Calculated properties

With PBE+D3(BJ), we obtain for monoclinic Ga4Te2SeS (Cm) a harmonic average of the effective mass of holes over crystal directions of 0.226 mₑ, a modulus of rigidity (Hill average) of 17.40 GPa, a Hill-averaged Young's modulus of 43.58 GPa, a Poisson's ratio from the Hill-averaged bulk and shear moduli of 0.252 and a polycrystalline longitudinal sound velocity of 3.218 km/s. Calculations on trigonal GaSbI (P-3m1) with PBE+D3(BJ) yield a D_calc of 6.092 g/cm³, an average nearest-neighbor distance ⟨dNN⟩ of 2.922 Å, an a of 4.236 Å, a cell length c of 11.17 Å and an average Sb-site bond length (9 nearest neighbors) of 3.190 Å. As measured, Si3N4 (γ, spinel, Fd-3m) has a band gap of 5.05 eV (direct). With vdW-DF-cx, we obtain for β-trisilicon tetranitride a calculated energy gap of 4.09 eV. Calculations on tetragonal MgSc2ZrO6 (P4/mmm) with DFT-PBEsol yield an enthalpy of formation of -2.61 eV atom⁻¹. Calculations on trigonal HfVSe4 (P-3m1) (+2% (0001) biaxial strain) with PBE+D3(BJ) yield a cell volume per atom of 22.1 Å3/atom. With SevenNet-l3i5+D3(BJ) (machine-learned potential), we obtain for zinc-blende aluminum monophosphide a cell volume per atom of 20.2 Å3/atom. Calculations on trigonal Hg2SSe (P3m1) (uniaxial strain ∥ [0001]: +2%) with DFT-PBEsol yield an a of 4.225 Å, a cell length c of 7.102 Å, a D_calc of 7.748 g/cm³, an average nearest-neighbor distance ⟨dNN⟩ of 2.585 Å, a d_min(Se–first shell) of 2.647 Å and a longest center-to-vertex distance in the Se coordination polyhedron of 2.679 Å. With PBEsol+D3, we obtain for Al2InN3 (P-3m1) (+2% biaxial strain in the (0001) plane, other dimensions held) a me* of 0.33 mₑ. With DFT-PBEsol, we obtain for a sheet of Hf3VSe8 (-0.8% biaxial strain in its plane) (remark: doubtful) a calculated energy gap of 0.00 eV. When Sc (α, hcp, P63/mmc) is measured, the bulk modulus is 56.7 GPa (300 K). Calculations on fcc scandium with WC yield an incompressibility of 54 GPa. Calculations on orthorhombic MgCuPCl (Pmm2) (uniaxial strain ∥ [100]: +1.5%) with DFT-PBEsol yield an average DOS within approximately ±0.2 eV of the Fermi level of 0.272 states/eV per atom and a mean carrier speed at the Fermi energy of 4.620 10⁵ m/s. With MS2, we obtain for monoclinic Pt2Ni2GeSi3 (Pm) an average DOS within approximately ±0.2 eV of the Fermi level of 0.304 states/eV per atom. In the lab, unstrained MgSiN2 (Pna21) shows a band gap of 5.6 eV (X-ray emission and absorption). With PBE+D3(BJ), we obtain for β-NaFeO2-type magnesium silicon nitride (uniaxially strained by +2.4% along [010], zero transverse strain) a calculated energy gap of 3.98 eV. Calculations on monoclinic BaCaHf2O6 (Pm) (uniaxially strained by +2.25% along [010], zero transverse strain) with PET-MAD-S 1.6 (machine-learned potential) yield an energy relative to the unstrained structure of 6.068 meV atom⁻¹ and an applied uniaxial stress (σ > 0 for tension) of 6.012 GPa. With LAK, we obtain for TaNb2N3 (P-6m2) (+2.25% biaxial strain in the (0001) plane) an average DOS within approximately ±0.2 eV of the Fermi level of 0.048 states/eV per atom. Calculations on Al6As5Sb (P3m1) (+1% biaxial strain in the (0001) plane, other dimensions held) with HSE06@PBE yield a calculated smallest valence-to-conduction band gap at the same k-point of 1.252 eV.